Within DFT (PBEsol), ordered Zn₃Ga₀.₅Al₀.₅ (#65) (atomic ordering with Cmmm symmetry) is found to have a density of 6.832 g/cc, an average nearest-neighbour interatomic distance of 2.732 Å, an a-axis lattice constant of 5.469 Å, a cell length b of 16.70 Å and a unit-cell edge length c of 7.807 Å. CoF₄Rb₂ (#139) (uniaxially strained by +2% along [110]) was studied in r2SCAN meta-GGA, where its mean atomic volume equals 16.8 Å³/atom. Measurements on unstrained TeZn (F-43m) find a band gap of 2.3 eV (300 K). Within GW (G0W0 from HSE06), TeZn (#181) (ε_biax = -1% in the (101̄0) plane) is found to have a calculated energy band gap of 1.52 eV. Within r2SCAN meta-GGA, Pb₇Se₅Te₂ (#160) is found to have a mean atomic volume of 40.2 Å³/atom. body-centered cubic Ag₃O₄P (uniaxially strained by -0.8% along [001]) was studied in HSE06 hybrid DFT, where its calculated minimum direct band gap equals 1.923 eV, its median ħω of optical transitions equals 10.62 eV, its total energy per atom referenced to zero strain equals 0.205 meV/atom and its uniaxial stress (tension positive) equals -0.464 GPa. Within MS0, GaKTe₂ (#122) is found to have a mean atomic volume of 37.2 Å³/atom. CaIrO₆Rh (#162) (with the lattice vectors of SrIrRhO₆) was studied in SOGGA, where its magnetization M equals 0.23 μB/atom. Zn5SnS5Se (Pm) was studied in PET-OMat-S (machine-learned potential), where its mean atomic volume equals 22.5 Å³/atom. Within r2SCAN meta-GGA, MoNaSe₃W₂ (#11) is found to have a density of 7.961 g/cc, an average nearest-neighbour interatomic distance of 2.728 Å, an a-axis lattice constant of 8.794 Å, a cell length b of 4.478 Å, a unit-cell edge length c of 8.834 Å and a conventional unit cell angle β of 119.8 °. Sc3Hf2TaCo6 (Cmmm) was studied in DFT (PBEsol), where its electronic DOS in a window of about ±0.4 eV centered on the Fermi energy equals 0.823 states/eV per atom, its spin polarization P close to the Fermi level equals 2.88 %, its VRH shear modulus G equals 58.24 GPa, its isotropic Young's modulus in the Voigt–Reuss–Hill (VRH) scheme equals 153.6 GPa, its maximum site-projected spin moment equals 0.649 μ_B and its ν (Hill average) equals 0.319. Cs4Au2BiP (Amm2) was studied in HSE06 hybrid DFT, where its calculated energy band gap equals 1.49 eV. BaFeHfLaO₆ (#82) was studied in r2SCAN meta-GGA (remark: not the ground state), where its onset energy of strong light absorption (abs. coeff. 10/μm) equals 2.811 eV, its reflectance (589 nm) equals 17.48 %, its real refractive index (589 nm) equals 2.437, its Im(ñ) at 589 nm equals 0.001, its real refractive index (193 nm) equals 2.480 and its Im(ñ) at 193 nm equals 0.816.